| Compound | Space group | Method | V_zz at the V nucleus [×10²¹ V/m²] | η_Q(V) | Magnitude of C_Q(V) [MHz] | Highest NQR transition frequency for V [MHz] | V_zz at the Fe nucleus [×10²¹ V/m²] | η_Q(Fe) |
|---|---|---|---|---|---|---|---|---|
| FeV2B2 | Immm | r²SCAN | 1.34 | 0.43 | 1.68 | 0.354 | 2.54 | 0.46 |